CH3OH adsorbed on Mo(110) precovered with 6.2 I per nm² (1.12 nm² cell) was studied in rev-vdW-DF2, where its minimum adsorbate–surface O–Mo distance equals 2.27 Å, its r_max(C–H), adsorbate-internal bonds equals 1.10 Å, its internal C-O bond length of the adsorbate equals 1.44 Å and its internal O-H bond length of the adsorbate equals 0.99 Å.